Al<sub>3</sub>Nb (space group I4/mmm, no. 139), Cl in an interstitial position (Cl<sub>i</sub>), another low site, Cl next to 5 Al and 1 Nb, host Al displaced off the lattice sites, 1.43 Å from the nearest ideal Al site; PBEsol on rescaled r2SCAN geometries (remark: not checked against measurements); relative energy (above r2SCAN's most stable site, which has Cl next to 5 Al and 1 Nb; without zero-point energy): 0.01 eV
Al<sub>3</sub>Ni<sub>2</sub> (space group P-3m1, no. 164), N in an interstitial position (N<sub>i</sub>), another low site, N next to 4 Al, host Ni displaced off the lattice sites, 1.32 Å from the nearest ideal Ni site; r2SCAN+rVV10 on rescaled r2SCAN geometries (remark: not checked against measurements; the lowest interstitial has a host atom off its site, which may take a high barrier to reach); relative energy (above r2SCAN's most stable site, which has N next to 4 Al, host Ni displaced off the lattice sites; without zero-point energy): 0.03 eV